monoclinic NaAgPuS3 (P21/m) by r²SCAN -> volume 23.7 Å³ per atom